DFT results

With r2SCAN+rVV10, we obtain for a freestanding (001)-oriented monoclinic HfO2 (P21/c) thin film with a thickness of 6 cation layers (2×1 cell, bare, doped with 2 Al for Hf and 1 O vacancy per 53 Å² cell, dopants in the second cation layer) (remark: this method missed its lab check) an energy change on moving Al from the slab center to the given site (negative if downhill) of -0.350 eV per Al.

With LDA on r2SCAN+rVV10 geometries, we obtain for a free-standing (001) film of 6 cation layers cut from polar orthorhombic (Pca21) ZrO2 (polar axis c, 1×2 cell, with 2 × (OH⁻ added on the positive face and H⁺ added on the negative face), doped with 1 Al for Zr and 1 interstitial H per 53 Å² cell, dopants in the outermost cation layer at the polarization's positive face) (remark: the same calculation in r2SCAN+rVV10 missed its lab check) an energy change on moving Al from the slab center to the given site (negative if downhill) of -1.302 eV per Al.